clean (110) surface of tungsten, reaction [C4H7O]* + MoF6 → F* + [C4H7O]MoF5* at a full inhibitor layer of butanal (bound by butanal → C4H7O* + ½ H2; 4.0 per nm²), 1.48 nm² cell | optB88-vdW//r²SCAN+rVV10 (remark: not checked against measurements) | reaction energy (from the separated reactants to the adsorbed products): -1.37 eV
a-HfO$_{2}$ with a surface OH coverage of 6.7 per nm², (cyclopentadienyl)tris(dimethylamido)zirconium adsorbed on a full inhibitor layer of (dimethylamino)trimethylsilane (bound by SiMe3(NMe2) + H* → SiC3H9* + C2H7N; 2.5 per nm²), 1.19 nm² cell | r²SCAN+rVV10 (remark: not checked against measurements; one patch of a glass that a learned potential made) | molecular adsorption energy (negative if bound): -0.78 eV
Si-H-terminated α-cristobalite SiO$_{2}$(101) (4.9 groups/nm²), RuO4 adsorbed, 1.63 nm² cell | transition-state theory on ωB97M-V//r²SCAN+rVV10 (remark: not checked against measurements; a lower, reacted state exists) | Arrhenius activation energy of molecular desorption (250 °C): 0.21 eV | log10 of the rate constant of molecular desorption in s⁻¹ (150 °C): 12.4 | log10 of the rate constant of molecular desorption in s⁻¹ (250 °C): 12.9
pristine (100) surface of TiN, HfCl4 adsorbed on a full inhibitor layer of bis(dimethylamino)dimethylsilane (bound by SiMe2(NMe2)2 → SiC4H12N* + C2H6N*; 1.1 per nm²), less one molecule per cell,, 1.78 nm² cell | r²SCAN+rVV10 | shortest distance from the molecule's Cl to the surface's Ti: 2.62 Å | shortest distance from the molecule's Hf to the surface's N: 2.01 Å | height of the precursor's Hf above the undisturbed layer's top heavy atom: -0.8 Å | net Bader charge of the adsorbed molecule: -0.65 e